First-principles data

Crystal & Symmetry & System & measured & Method & Remark & Result \\
\hline
Fe2Pt3V & P4/mmm & - & - & HSE06 & - & magnetic moment 1.14 μ_B/atom \\
Cu2ZnSiS4 & Pmn21 & Ga substituting for Si, 1 in 4 & undoped Cu2ZnSiS4 (orthorhombic wurtz-stannite, Pmn21): optical gap 3.25 eV (optical band edge) & PBEsol & - & calculated largest energy gap near the Fermi level 1.361 eV; calculated occupied-unoccupied gap 0.000 eV \\
ZrMo2B4 & Immm & - & - & PBEsol & - & lowest optical-branch frequency at the BZ center (negative for an imaginary mode) 188.7 cm⁻¹ \\
Mg2Pb3S8Sn3 & Cm & - & - & PET-MAD-S 1.6 (machine-learned potential) & doubtful: it relaxed to a cell whose proportions differ from the given one's by over 8% & volume per atom 24.1 Å³/atom \\
ordered In0.25Ga0.75P0.5As0.5 & Amm2 & As-site Sn, 1-in-8 replacement & - & r2SCAN+D3(BJ) & doubtful & substitution energy 1.93 eV \\
B6HfSc2 & P6/mmm & neutral interstitial B, supercell size: 27 atoms, reference: pure elements & - & r2SCAN+SOC & doubtful: it includes the strain energy of another functional's geometry & defect formation enthalpy ΔHf 4.22 eV \\
GaNTi3 & P4/mbm & - & - & PET-OMat-S (machine-learned potential) & - & formation enthalpy -1.03 eV per atom \\
Fe4NiPt & Pmmm & - & - & PBEsol & without LO-TO splitting & highest Γ-point phonon frequency 278 cm⁻¹ \\
ScTe4 & P4/mcc & (100) surface, 12.6 Å film & - & HSE06 & - & ionisation energy 5.49 eV \\
TiAl2 & Pmmn & - & - & WC & - & calculated Eg 0.00 eV \\
MnNaO6Si2 pyroxene & - & (110) slab, film thickness 12.6 Å & - & BLYP & - & largest single-site spin moment (m_max) 3.610 Bohr magnetons \\
KMgRbSnTe4 & I222 & - & - & r2SCAN & - & bulk modulus 18 GPa \\
Ge2PtTi2 & P4/mbm & - & - & PET-MAD-S 1.6 (machine-learned potential) & - & volume per atom 15.9 Å³/atom \\
ScVFe4 & F-43m & W substituting for Sc, 1 in 4 & - & r2SCAN & doubtful & lattice constant a 6.859 Å; ⟨dNN⟩ (dopant site, 16-fold coordination) 2.844 Å; lattice volume change on a per-atom basis -2.202 % \\
BLaPdPt3 & P-31m & - & - & r2SCAN & - & average DOS within approximately ±0.4 eV of the Fermi level 0.322 states/eV per atom \\
Ni2W & P6/mmm & - & - & PBEsol & - & Debye temperature ΘD from the average sound velocity 412.9 K \\
AlGa4InP4Sb2 & Cm & - & - & SOGGA & - & volume per atom 23.4 Å³/atom \\
GaS & C2/m & - & GaS (P63/mmc): band gap 2.5 eV & TPSSh & - & calculated Eg 2.64 eV \\
Au2CuIn & I4/mmm & - & - & PET-OMAD-S (machine-learned potential) & - & lowest optical-branch frequency at the BZ center (negative for an imaginary mode) 53.98 cm⁻¹ \\
Hg3Se2Te & Pmm2 & In substituting for Hg (site 4 of 4), 1 in 12 & - & PBEsol & doubtful & substitution energy -0.38 eV \\
MgIr2Zn6 & - & (11-20) film, about 7 Å thick ({10-10} on the underlying hexagonal axes), with Cd for the outermost Zn & - & HISS+SOC & - & average DOS within approximately ±0.2 eV of the Fermi level 0.343 states/eV per atom \\
Co6IrNi & P-6m2 & neutral missing Co atom (site 1 of 2), 24 atoms per supercell & - & HSE06 & doubtful: the run may have ended in a false, metastable or unconverged electronic or spin state & average DOS within approximately ±0.4 eV of the Fermi level 0.308 states/eV per atom; spin polarisation of the electronic states near the Fermi level -29.48 %; net spin magnetisation per cell 39.18 Bohr magnetons; largest single-site spin moment (m_max) 2.204 Bohr magnetons \\
LaYTiO5 & P1 & neutral Ti-on-La antisite, 32-atom cell & - & HSE06 & - & average outward relaxation of the first-neighbor shell around the defect -0.116 Å; maximum host-atom displacement 0.823 Å \\
Ag2PdSn & P-6m2 & Pd-site Li, 1-in-9 replacement & - & HSE06 & doubtful & average DOS within approximately ±0.4 eV of the Fermi level 0.340 states/eV per atom \\
Al4AsIn2Sb5 & P1 & - & - & HSE06 & - & calculated largest energy gap near the Fermi level 0.980 eV; calculated occupied-unoccupied gap 0.980 eV \\
SnY4Zn3 & R-3m & - & - & r2SCAN+rVV10 & - & formation enthalpy -0.52 eV per atom \\
ordered Ba0.5Sr1.5NiH4 & Amm2 & - & - & PBEsol & - & mixing enthalpy with respect to I4/mmm Sr2NiH4 and I4/mmm Ba2NiH4 6.263 meV atom⁻¹ \\
Al4HfTi2 & I4/mmm & - & - & r2SCAN+SOC & - & average DOS within approximately ±0.2 eV of the Fermi level 0.670 states/eV per atom \\
ordered InSe0.5S0.5 & Pmn21 & 2D form, 2-layer stack & - & HSE06+D3 & - & calculated Eg 2.07 eV \\
MgGa2Te4 & I-42m & (101) surface, 5.4 Å film & - & r2SCAN & - & calculated lowest direct band-gap energy E_dir 1.606 eV \\
ZrCo2P2 & - & (100) film, about 7 Å thick (on the ordered crystal's own axes), with Ni for the outermost Co & - & HSE06 & - & average DOS within approximately ±0.2 eV of the Fermi level 0.295 states/eV per atom \\
Ni2SeS3 & - & P substituting for Se in a sheet, 1 in 6 & - & optB88-vdW & doubtful & workfunction 5.49 eV \\